Simulation summary

The reaction N-H* + BCl3 → N-BCl2* + HCl (first ligand exchange) on Si(100)-2×1 slab with one NH2 on every dimer atom on one side of the row and one H on every dimer atom on the other (1.18 nm² cell) was studied in r²SCAN+rVV10, where its zero-point correction to the activation barrier (from the adsorbed state) equals -0.11 eV, its zero-point correction to the transition-state energy (relative to the separated reactants) equals 0.02 eV, its zero-point correction to the adsorption energy before reaction equals 0.13 eV and its zero-point correction to the reaction energy (from the separated reactants to the separated products) equals -0.06 eV.
Within r²SCAN+rVV10, the etch step (*CH2)(*O)2SiF + HF(g) + H2O(g) → (*CH2)(*O)SiF2 + *OH + H2O(g) (HF breaking the Si-O back bond, with H2O as the proton's relay; CH2 in place of one of the site's O neighbours) on low-cristobalite SiO2(101) carrying 4.9 single silanol (≡Si–OH) sites per nm² (1.63 nm² cell) is found to have a zero-point correction to the activation barrier (from the adsorbed state) of 0.02 eV, a zero-point correction to the transition-state energy (relative to the separated reactants) of 0.21 eV, a zero-point correction to the co-adsorption energy of both molecules before reaction of 0.19 eV and a zero-point correction to the reaction energy (from the separated reactants to the separated products) of 0.12 eV.
The reaction H* + H* → H2(g) (recombinative desorption) at neighbouring atoms of two dimers in one row (Si-H and Si-H) on otherwise clean 2×1-reconstructed Si0.5Ge0.5(001) (2.46 nm² cell) was studied in r²SCAN+rVV10 (remark: one random arrangement of the alloy), where its zero-point correction to the activation barrier equals -0.10 eV and its zero-point correction to the reaction energy (to the separated products) equals -0.16 eV.
The reaction Cl* + H* → HCl(g) (recombinative desorption) at neighbouring atoms of two dimers in one row (Si-Cl and Si-H) on otherwise H-covered Si(001)-2×1, with one C atom in the nearest like top site that isn't bonded to the site (2.36 nm² cell) was studied in r²SCAN+rVV10, where its zero-point correction to the activation barrier equals -0.09 eV and its zero-point correction to the reaction energy (to the separated products) equals -0.08 eV.